Ru(0001) (clean surface), C atom (in C14H16Ru; bonded to 3 C and Ru; one of 2 alike) of reacted Ru(EtCp)2 (split into C14H16Ru (on Ru) and 2 × H (on Ru)), θ = 0.99 nm⁻² | PBEsol ΔSCF on r2SCAN+rVV10 geometries (remark: not checked against measurements; other products may be lower; the hole is probably overscreened in this small cell) | core-level C 1s binding-energy shift (relative to C bonded to 3 C and Ru in gaseous Ru(EtCp)2, after adding the adsorbate-free surface's work function) 0.21 eV
β-Si3N4(0001) (6.0 NH2/nm², 6.0 NH/nm²), surface N atom (bonded to H and Si, and to Sn of the adsorbate; accepting an H bond from N, donating an H bond to N; level with the adsorbate-free surface's top heavy atom) beside the adsorbed product of the step N-H* + Sn(NMe2)4 → N-Sn(NMe2)3* + HNMe2, θ = 0.67 nm⁻² | r2SCAN+rVV10 (remark: the product may have lower forms) | bond length N-H 1.02 Å | bond length N-Si 1.73 Å | bond length N-Sn (to the adsorbate) 2.01 Å | hydrogen-bond length from H to its acceptor (accepted from N) 2.29 Å | hydrogen-bond length from H to its acceptor (donated to N) 2.01 Å
amorphous oxide of Ga and Zn in the atomic ratio 1:5, Ga atom (bonded to 4 O; 3.97 Å from the defect) at interstitial H (charge +1; as a hydroxyl; nearest metals Zn at 2.4 Å, Zn at 2.5 Å, Zn at 2.5 Å, Zn at 2.6 Å and Zn at 2.6 Å) | r2SCAN (remark: such values missed their lab check; a learned potential made the glass) | quadrupole coupling C_Q of ⁷¹Ga -12.1 MHz | field-gradient asymmetry η 0.85
post-reactive complex for IrF6 + BCl3 → IrClF5 + BCl2F (ligand exchange, gas phase), on the quartet potential energy surface | PBE0-D3(BJ)//ωB97X-D3(BJ) (remark: not checked against measurements; strong spin-orbit coupling is left out) | enthalpy at 298 K relative to the separated reactants -101.0 kJ/mol
the gas-phase reaction TiHCl3 → TiCl2 + HCl | CCSD(T)//PBE0-D3(BJ) (remark: not checked against measurements) | reaction enthalpy at 298 K 231.4 kJ/mol
(101) surface of α-cristobalite SiO2 with a single-silanol density of 4.9 nm⁻², N atom (in C12H33N4Ti; bonded to 2 C and Ti; N-C 1.45 to 1.46 Å, N-Ti 1.90 Å; one of 2 alike) of reacted Ti(NEtMe)4 (turned into C12H33N4Ti (with H from the slab, on O)), θ = 0.61 nm⁻² | r2SCAN ΔSCF on r2SCAN+rVV10 geometries (remark: not checked against measurements; other products may be lower) | core-level N 1s binding-energy shift (relative to N bonded to 2 C and Ti in gaseous Ti(NEtMe)4) 0.33 eV | initial-state part of the N 1s shift (relative to N bonded to 2 C and Ti in gaseous Ti(NEtMe)4) 1.02 eV | final-state (screening) part of the N 1s shift (relative to N bonded to 2 C and Ti in gaseous Ti(NEtMe)4) -0.69 eV
elementary step PF3* → PF2* + F* at the Al/Co-terminated (110) surface of CoAl | RPBE//rev-vdW-DF2 (remark: not checked against measurements) | reaction energy (each species adsorbed separately) -0.26 eV
CH4* → CH3* + H* on Mo(321) precovered with 5.4 C/nm², in-plane cell area 1.11 nm² | r2SCAN+rVV10//rev-vdW-DF2 (remark: the same calculation in rev-vdW-DF2 missed its lab check on clean surfaces' barriers; the layer has a lower arrangement that the search missed; the surface itself rearranges; counts from the reactant's rearranged layer; any barrier to entering the layer is left out) | energy of the transition state relative to the gas-phase reactant -0.14 eV
Dy-doped tetragonal (P42/nmc) ZrO2 with Dy on 12.5% of cation sites and compensating vacancies on 3.12% of O sites, unstressed, disorder represented by a single Zr28Dy4O62 quasirandom cell | HSE06 on r2SCAN+rVV10 geometries (remark: the same calculation in r2SCAN+rVV10 missed its lab check; a more distorted form of the stress-free polar phase is lower) | energy relative to the polar Pca21 phase -42.6 meV per formula unit
MeSH adsorbed on TiN(111), with a full layer of NH in the places of the next N, molecular adsorption, coverage 1.08 nm⁻² | r2SCAN+rVV10 (remark: an idealized termination) | net Bader charge on the adsorbate -0.01 e | work function change on adsorption 0.37 eV
amorphous Ga-Zn oxide (Ga:Zn = 1:2), O atom (bonded to 2 Ga and 1 Zn; 3.09 Å from the defect) at an O vacancy holding one H (charge -1; as H on metal; the missing O was bonded to 2 Ga and 1 Zn; nearest metals Zn at 1.6 Å, Ga at 1.8 Å, Zn at 3.0 Å, Ga at 3.2 Å and Zn at 3.3 Å) | r2SCAN (remark: such values missed their lab check; a learned potential made the glass; metals trap two of the electrons, and in HSE06 such forms are almost never as stable as charge +1) | quadrupole coupling C_Q of ¹⁷O 4.28 MHz | field-gradient asymmetry η 0.43
4H-SiC(0001) surface with each topmost Si atom capped by one H atom, adsorbed product of the step Si-H* + MoO2Cl2 → Si-MoO2Cl* + HCl, θ = 1.02 nm⁻² | r2SCAN on r2SCAN+rVV10 geometries (remark: the product may have lower forms) | shift of the vacuum level by the adsorbate (relative to the adsorbate-free surface) 0.38 eV
monoclinic ZrO2, vacancy-H pair (V_{O}–H_{i}), lowest-energy configuration for each charge state | DD-r2SCAN (remark: not checked against measurements) | relaxation volume (charge -2, Fermi level at the valence band top) 4.4 Å³ | relaxation volume (charge -2, Fermi level at the conduction band bottom) 3.8 Å³
gas-phase reaction [Lu(NEtMe)3]2 → 2 Lu(NEtMe)3 | r2SCAN-D4//PBE0-D3(BJ) (remark: not checked against measurements) | dissociation enthalpy at 298 K 244.1 kJ/mol
Ge vacancy near the pseudomorphic Si0.5Ge0.5/Si(001) interface, 4.9 Å from interface 1 on the Si0.5Ge0.5 side, at a site with 2 Ge and 2 Si nearest neighbours | HSE06 (remark: one site in one model; this method missed its lab check; includes rebonding) | vertical level above valence band of Si0.5Ge0.5 (charge -2 to -1) 0.26 eV | relaxation energy after the vertical transition (charge -2 to -1) 0.27 eV | mass-weighted displacement ΔQ between the charge states (-1/-2) 8.1 amu^½ Å
L10 GaTi, r2SCAN-optimized geometry | PBEsol | product ρλ of resistivity and mean free path (constant mean free path, along a) 8.60 ×10⁻¹⁶ Ω m² | product ρλ of resistivity and mean free path (constant mean free path, along c) 12.2 ×10⁻¹⁶ Ω m² | product ρλ of resistivity and mean free path (constant mean free path, from the conductivity's mean over directions) 9.53 ×10⁻¹⁶ Ω m²
near-interfacial C_i defect in the SiO2-on-4H-SiC(1-100) structure, 3.9 Å into the 4H-SiC from interface 1, bonded to 1 C + 2 Si at charge +2, bonded to 1 C + 3 Si at charge -2 | r2SCAN (remark: one site in one model; the same calculation in HSE06 missed its lab check) | transition level above valence band of 4H-SiC (+2/+1) 0.47 eV | transition level above valence band of 4H-SiC (+1/0) 1.15 eV | transition level above valence band of 4H-SiC (0/-1) 2.00 eV | transition level above valence band of 4H-SiC (-1/-2) 2.47 eV
amorphous Al2O3 surface with an OH density of 7.2 nm⁻², Mo(C6H6)2 adsorbed on a full inhibitor layer of acetylacetone (enol) (bound by Hacac + OH* → C5H7O2* + H2O; 3.6 per nm²), A = 1.11 nm² per cell | transition-state theory on r2SCAN+rVV10 (remark: not checked against measurements; a structure isn't fully relaxed; one patch of a glass that a learned potential made; the slab has a lower form; with estimated vibrations) | Arrhenius activation energy of molecular desorption (250 °C) 0.56 eV | log10 of the prefactor of molecular desorption in s⁻¹ (250 °C) 16.4 | log10 of the rate constant of molecular desorption in s⁻¹ (150 °C) 9.7 | log10 of the rate constant of molecular desorption in s⁻¹ (250 °C) 11.0 | log10 of the rate constant of molecular desorption in s⁻¹ (350 °C) 11.9
a shorted capacitor of wurtzite Zn0.67Mg0.33O (0001) between Pt(111) electrodes, 8 cation planes thick, ordered alloy with zigzag chains of the rarer cation, fcc Pt strained to fit the film, abrupt single-domain model | RPBE on r2SCAN+rVV10 geometries (remark: the same calculation in r2SCAN+rVV10 missed its lab check; a band edge may be pinned at the Fermi level; includes any change in the interface's bonding) | change in the electron barrier on polarization switching (pointing away from the electrode minus toward it) -0.56 eV
the aqueous cleavage of the Si-N bond of Si(OSiH3)(NH2)2-NHSiH3 (a cluster model of silicon oxynitride) by acid hydrolysis with H3O⁺, 3 further explicit waters, etchant at 1 mol/L, associative path | LC-ωPBE-D3(BJ)/SMD//B3LYP-D4 (remark: this method missed its lab check; the change with temperature is unreliable; probably overstates the barrier, as another protonated group would leave first; ωB97M-V's Si-N barriers are far below those from measured etch rates) | log10 of the Eyring rate per bond in s⁻¹ (80 °C, 1 mol/L of etchant) 6.2 | log10 of the Eyring rate per bond in s⁻¹ (160 °C, 1 mol/L of etchant) 7.0
monoclinic HfO2, Ag substituting for Hf (AgHf), lowest-energy configuration for each charge state | HSE06 (remark: the supercell may bias an open shell's anisotropy; not checked against measurements) | transition level above the valence band top at a hydrostatic volume change of -1.5% (-1/-2) 2.174 eV | transition level above the valence band top at a hydrostatic volume change of +1.5% (-1/-2) 2.032 eV | transition level above the valence band top at -2% biaxial strain in the (001) plane (-1/-2) 2.283 eV | transition level above the valence band top at +2% biaxial strain in the (001) plane (-1/-2) 1.918 eV | transition level above the valence band top at -1% strain under uniaxial stress along [100] (-1/-2) 2.163 eV | transition level above the valence band top at +1% strain under uniaxial stress along [100] (-1/-2) 2.024 eV
MoO2Cl2 adsorbed on the clean NiAl(110) surface, molecular adsorption, coverage 1.08 nm⁻² | rev-vdW-DF2 (remark: the same calculation in r2SCAN+rVV10 missed its lab check) | adsorption energy (negative if bound) -2.44 eV
Cu(111) (clean), band of the C-C stretch of CH bonded to two C (mixed with the bend of CH bonded to two C; the highest in wavenumber of 3 such; 2 modes per cell) at the reacting site after the step aniline → NHPh* + H* (aniline dissociates at a bond to H), in-plane cell area of 0.9 nm² | PBEsol (remark: the product may have lower forms) | mean length of the stretching bonds 1.398 Å
amorphous InGaZnO4, In atom (bonded to 6 O; to 5 O without the defect; 3.55 Å from the defect) at an O vacancy (charge +2; the missing O was bonded to 2 In and 1 Zn; nearest metals In at 2.2 Å, Ga at 2.4 Å, Zn at 2.7 Å, Ga at 3.0 Å and In at 3.0 Å) | LAK on r2SCAN geometries (remark: such values missed their lab check, which had only other elements; a learned potential made the glass) | quadrupole coupling C_Q of ¹¹⁵In -154 MHz